{"formula": "Cu2GeTe2Se", "sg": "Cmc21", "case": "temperature: 300, mass of: Ge, mass: 28.1", "xc": "Boltzmann equation in r2SCAN, with Ge's mass set to 28.1", "remark": "without scattering by electrons", "b-direction κph at 300 K from the Peierls–Boltzmann equation at the r²SCAN level, with one element assigned a different atomic mass [W/m·K]": 4.58, "r²SCAN Boltzmann transport lattice thermal conductivity κ_lat along c at 300 K with an artificial mass for one element [W/m·K]": 4.44}
{"formula": "tetragonal strontium manganese phosphide (SrMn₂P₂)", "sg": "I4/mmm", "case": "temperature: 300, mass of: Sr, mass: 137.3", "xc": "Boltzmann equation in r2SCAN, with Sr's mass set to 137.3", "remark": "without scattering by spins", "b-direction κph at 300 K from the Peierls–Boltzmann equation at the r²SCAN level, with one element assigned a different atomic mass [W/m·K]": 5.48, "r²SCAN Boltzmann transport lattice thermal conductivity κ_lat along c at 300 K with an artificial mass for one element [W/m·K]": 2.55}
{"formula": "trigonal YbMg₂Bi₂ intermetallic", "sg": "P3̄m1", "case": "temperature: 300, mass of: Yb, mass: 40.0", "xc": "Boltzmann equation in r2SCAN, with Yb's mass set to 40", "remark": "without scattering by electrons", "b-direction κph at 300 K from the Peierls–Boltzmann equation at the r²SCAN level, with one element assigned a different atomic mass [W/m·K]": 4.78, "r²SCAN Boltzmann transport lattice thermal conductivity κ_lat along c at 300 K with an artificial mass for one element [W/m·K]": 5.25}
{"formula": "La6IrO12", "sg": "R-3", "case": "temperature: 300, mass of: La, mass: 45.0", "xc": "Boltzmann equation in r2SCAN, with La's mass set to 45", "remark": "without scattering by spins", "b-direction κph at 300 K from the Peierls–Boltzmann equation at the r²SCAN level, with one element assigned a different atomic mass [W/m·K]": 4.02, "r²SCAN Boltzmann transport lattice thermal conductivity κ_lat along c at 300 K with an artificial mass for one element [W/m·K]": 4.84}
{"formula": "Hg3CdTe4", "sg": "P-43m", "case": "temperature: 300, mass of: Cd, mass: 200.6", "xc": "Boltzmann equation in r2SCAN, with Cd's mass set to 200.6", "remark": "without scattering by electrons", "b-direction κph at 300 K from the Peierls–Boltzmann equation at the r²SCAN level, with one element assigned a different atomic mass [W/m·K]": 0.91, "r²SCAN Boltzmann transport lattice thermal conductivity κ_lat along c at 300 K with an artificial mass for one element [W/m·K]": 0.91}
{"formula": "rhombohedral HgInAsSe", "sg": "R3m", "case": "temperature: 300, mass of: Hg, mass: 114.8", "xc": "Boltzmann equation in r2SCAN+rVV10, with Hg's mass set to 114.8", "remark": "without scattering by electrons", "b-direction κph at 300 K from the Peierls–Boltzmann equation at the r²SCAN level, with one element assigned a different atomic mass [W/m·K]": 1.86, "r²SCAN Boltzmann transport lattice thermal conductivity κ_lat along c at 300 K with an artificial mass for one element [W/m·K]": 1.41}
{"formula": "monoclinic nickel(II) tungstate", "case": "temperature: 300, mass of: W, mass: 59.0", "xc": "Boltzmann equation in r2SCAN, with W's mass set to 59", "remark": "without scattering by spins", "b-direction κph at 300 K from the Peierls–Boltzmann equation at the r²SCAN level, with one element assigned a different atomic mass [W/m·K]": 8.62, "r²SCAN Boltzmann transport lattice thermal conductivity κ_lat along c at 300 K with an artificial mass for one element [W/m·K]": 14.25}
{"formula": "orthorhombic zirconium gold sulfide (Zr₃AuS)", "sg": "Cmcm", "case": "temperature: 300, mass of: S, mass: 1.0", "xc": "Boltzmann equation in r2SCAN, with S's mass set to 1", "remark": "without scattering by electrons; metallic, and in good metals electrons carry most of the heat; the lattice part leaves out scattering by electrons, so may be too high", "b-direction κph at 300 K from the Peierls–Boltzmann equation at the r²SCAN level, with one element assigned a different atomic mass [W/m·K]": 1.96, "r²SCAN Boltzmann transport lattice thermal conductivity κ_lat along c at 300 K with an artificial mass for one element [W/m·K]": 3.18}
{"formula": "trigonal platinum diselenide", "sg": "P3̄m1", "case": "temperature: 300, mass of: Pt, mass: 106.4", "xc": "Boltzmann equation in r2SCAN+rVV10, with Pt's mass set to 106.4", "remark": "without scattering by electrons", "b-direction κph at 300 K from the Peierls–Boltzmann equation at the r²SCAN level, with one element assigned a different atomic mass [W/m·K]": 55.39, "r²SCAN Boltzmann transport lattice thermal conductivity κ_lat along c at 300 K with an artificial mass for one element [W/m·K]": 3.77}
{"formula": "orthorhombic lithium manganese hafnium selenide (LiMnHfSe₄)", "sg": "Imma", "case": "temperature: 300, mass of: Hf, mass: 54.9", "xc": "Boltzmann equation in r2SCAN, with Hf's mass set to 54.9", "remark": "without scattering by spins", "b-direction κph at 300 K from the Peierls–Boltzmann equation at the r²SCAN level, with one element assigned a different atomic mass [W/m·K]": 3.13, "r²SCAN Boltzmann transport lattice thermal conductivity κ_lat along c at 300 K with an artificial mass for one element [W/m·K]": 1.45}
{"formula": "monoclinic tungsten molybdenum oxide (WMo₂O₆)", "sg": "P2₁/c", "case": "temperature: 300, mass of: W, mass: 96.0", "xc": "Boltzmann equation in r2SCAN, with W's mass set to 96", "remark": "without scattering by electrons; metallic, and in good metals electrons carry most of the heat; the lattice part leaves out scattering by electrons, so may be too high", "b-direction κph at 300 K from the Peierls–Boltzmann equation at the r²SCAN level, with one element assigned a different atomic mass [W/m·K]": 33.59, "r²SCAN Boltzmann transport lattice thermal conductivity κ_lat along c at 300 K with an artificial mass for one element [W/m·K]": 35.77}
{"formula": "trigonal ordered Zr₀.₅Ti₁.₅InN", "sg": "P3m1", "case": "temperature: 300, mass of: Zr, mass: 47.9", "xc": "Boltzmann equation in r2SCAN, with Zr's mass set to 47.9", "remark": "without scattering by electrons; metallic, and in good metals electrons carry most of the heat; the lattice part leaves out scattering by electrons, so may be too high", "b-direction κph at 300 K from the Peierls–Boltzmann equation at the r²SCAN level, with one element assigned a different atomic mass [W/m·K]": 19.95, "r²SCAN Boltzmann transport lattice thermal conductivity κ_lat along c at 300 K with an artificial mass for one element [W/m·K]": 7.82}
{"formula": "tetragonal cadmium indium tin arsenide (CdIn₂SnAs₄)", "sg": "I4̄2m", "case": "temperature: 300, mass of: Sn, mass: 72.6", "xc": "Boltzmann equation in r2SCAN+rVV10, with Sn's mass set to 72.6", "remark": "without scattering by electrons", "b-direction κph at 300 K from the Peierls–Boltzmann equation at the r²SCAN level, with one element assigned a different atomic mass [W/m·K]": 11.10, "r²SCAN Boltzmann transport lattice thermal conductivity κ_lat along c at 300 K with an artificial mass for one element [W/m·K]": 10.58}
{"formula": "hexagonal vanadium monosulfide", "sg": "P6₃/mmc", "case": "temperature: 300, mass of: S, mass: 139.0", "xc": "Boltzmann equation in r2SCAN, with S's mass set to 139", "remark": "without scattering by spins", "b-direction κph at 300 K from the Peierls–Boltzmann equation at the r²SCAN level, with one element assigned a different atomic mass [W/m·K]": 15.59, "r²SCAN Boltzmann transport lattice thermal conductivity κ_lat along c at 300 K with an artificial mass for one element [W/m·K]": 23.82}
{"formula": "trigonal barium manganese arsenide", "sg": "P3̄m1", "case": "temperature: 300, mass of: Ba, mass: 40.1", "xc": "Boltzmann equation in r2SCAN, with Ba's mass set to 40.1", "remark": "without scattering by spins", "b-direction κph at 300 K from the Peierls–Boltzmann equation at the r²SCAN level, with one element assigned a different atomic mass [W/m·K]": 7.80, "r²SCAN Boltzmann transport lattice thermal conductivity κ_lat along c at 300 K with an artificial mass for one element [W/m·K]": 5.60}
{"formula": "GdBiTe", "sg": "P4/nmm", "case": "temperature: 300, grain: 50, mass of: Te, mass: 16.0", "xc": "Boltzmann equation in r2SCAN, with Te's mass set to 16", "remark": "without scattering by electrons or spins; metallic, and in good metals electrons carry most of the heat; the lattice part leaves out scattering by electrons, so may be too high", "b-direction κph at 300 K from the Peierls–Boltzmann equation at the r²SCAN level, with one element assigned a different atomic mass [W/m·K]": 5.85, "r²SCAN Boltzmann transport lattice thermal conductivity κ_lat along c at 300 K with an artificial mass for one element [W/m·K]": 1.44, "orientationally averaged lattice thermal conductivity κ_lat with boundary scattering in 50 nm grains and the mass of one element changed (r²SCAN-BTE, T = 300 K) [W/m·K]": 3.00}
{"formula": "monoclinic indium vanadium oxide (InV₂O₅)", "sg": "C2/c", "case": "temperature: 300, grain: 50, mass of: In, mass: 51.0", "xc": "Boltzmann equation in r2SCAN, with In's mass set to 51", "remark": "without scattering by electrons or spins", "b-direction κph at 300 K from the Peierls–Boltzmann equation at the r²SCAN level, with one element assigned a different atomic mass [W/m·K]": 9.23, "r²SCAN Boltzmann transport lattice thermal conductivity κ_lat along c at 300 K with an artificial mass for one element [W/m·K]": 8.64, "orientationally averaged lattice thermal conductivity κ_lat with boundary scattering in 50 nm grains and the mass of one element changed (r²SCAN-BTE, T = 300 K) [W/m·K]": 5.35}
{"formula": "AgIn3Sb2Te2", "sg": "P-4m2", "case": "temperature: 300, mass of: Ag, mass: 63.5", "xc": "Boltzmann equation in r2SCAN+rVV10, with Ag's mass set to 63.5", "remark": "without scattering by electrons", "b-direction κph at 300 K from the Peierls–Boltzmann equation at the r²SCAN level, with one element assigned a different atomic mass [W/m·K]": 3.71, "r²SCAN Boltzmann transport lattice thermal conductivity κ_lat along c at 300 K with an artificial mass for one element [W/m·K]": 2.34}
{"formula": "rhombohedral gadolinium tungsten oxide (Gd₆WO₁₂)", "sg": "R3̄", "case": "temperature: 300, mass of: W, mass: 127.6", "xc": "Boltzmann equation in r2SCAN, with W's mass set to 127.6", "remark": "without scattering by spins", "b-direction κph at 300 K from the Peierls–Boltzmann equation at the r²SCAN level, with one element assigned a different atomic mass [W/m·K]": 3.59, "r²SCAN Boltzmann transport lattice thermal conductivity κ_lat along c at 300 K with an artificial mass for one element [W/m·K]": 4.68}
{"formula": "orthorhombic ordered Ta₀.₅Nb₀.₅WS₄", "sg": "Pmm2", "case": "temperature: 300, mass of: S, mass: 79.0", "xc": "Boltzmann equation in r2SCAN+rVV10, with S's mass set to 79", "remark": "without scattering by electrons; metallic, and in good metals electrons carry most of the heat; the lattice part leaves out scattering by electrons, so may be too high", "b-direction κph at 300 K from the Peierls–Boltzmann equation at the r²SCAN level, with one element assigned a different atomic mass [W/m·K]": 1.82, "r²SCAN Boltzmann transport lattice thermal conductivity κ_lat along c at 300 K with an artificial mass for one element [W/m·K]": 35.61}
{"formula": "tetragonal manganese iridium oxide (MnIrO₄)", "sg": "I4₁md", "case": "temperature: 300, mass of: Ir, mass: 55.0", "xc": "Boltzmann equation in r2SCAN, with Ir's mass set to 55", "remark": "without scattering by spins", "b-direction κph at 300 K from the Peierls–Boltzmann equation at the r²SCAN level, with one element assigned a different atomic mass [W/m·K]": 44.97, "r²SCAN Boltzmann transport lattice thermal conductivity κ_lat along c at 300 K with an artificial mass for one element [W/m·K]": 65.50}
{"formula": "cubic lanthanum gadolinium oxide (La₃GdO)", "sg": "Pm3̄m", "case": "temperature: 300, mass of: O, mass: 64.0", "xc": "Boltzmann equation in r2SCAN, with O's mass set to 64", "remark": "without scattering by electrons or spins; metallic, and in good metals electrons carry most of the heat; the lattice part leaves out scattering by electrons, so may be too high", "b-direction κph at 300 K from the Peierls–Boltzmann equation at the r²SCAN level, with one element assigned a different atomic mass [W/m·K]": 4.90, "r²SCAN Boltzmann transport lattice thermal conductivity κ_lat along c at 300 K with an artificial mass for one element [W/m·K]": 4.90}
{"formula": "cubic gadolinium rhodium telluride (GdRhTe)", "sg": "F4̄3m", "case": "temperature: 300, mass of: Rh, mass: 25.0", "xc": "Boltzmann equation in r2SCAN, with Rh's mass set to 25", "remark": "without scattering by spins", "b-direction κph at 300 K from the Peierls–Boltzmann equation at the r²SCAN level, with one element assigned a different atomic mass [W/m·K]": 9.42, "r²SCAN Boltzmann transport lattice thermal conductivity κ_lat along c at 300 K with an artificial mass for one element [W/m·K]": 9.42}
{"formula": "orthorhombic cadmium manganese telluride (Cd₃MnTe₄)", "sg": "Pmm2", "case": "temperature: 300, mass of: Cd, mass: 24.3", "xc": "Boltzmann equation in r2SCAN, with Cd's mass set to 24.3", "remark": "without scattering by spins", "b-direction κph at 300 K from the Peierls–Boltzmann equation at the r²SCAN level, with one element assigned a different atomic mass [W/m·K]": 8.34, "r²SCAN Boltzmann transport lattice thermal conductivity κ_lat along c at 300 K with an artificial mass for one element [W/m·K]": 8.77}